| formula | space group | case | method | result |
|---|---|---|---|---|
| spinel MgSc$_{2}$Te$_{4}$ | - | absolute temperature 300 K | r²SCAN+rVV10 | phonon frequency below which 50% of the heat is carried 30 cm^-1; phonon frequency below which 90% of the heat is carried 75 cm^-1 |
| BaZn$_{2}$O$_{3}$ | Immm, no. 71 | mobile electrons | r²SCAN+SOC | thermopower at 900 K for a doping level of 1e+18 cm⁻³ -495 uV/K; thermopower at 900 K for a doping level of 1e+19 cm⁻³ -300 uV/K; thermopower at 900 K for a doping level of 1e+20 cm⁻³ -127 uV/K |